Computed values

| Compound | Symmetry | Case | Method | Remark | Quadrupole coupling eQVzz/h of ⁶⁹Ga [MHz] | Net spin on the atom (in its Voronoi cell) [electrons] |
|---|---|---|---|---|---|---|
| wurtzite GaN | P63mc | Ge on Ga's site next to a vacancy of Ga, charge +1, spin 3/2, about C1 symmetry, nucleus: Ga with 4 N at 1.93 to 1.94 Å, 1.94 Å from the atom with the most spin | PBEsol on HSE06 geometries | the ground state is unsure | 7.78 | 0.001 |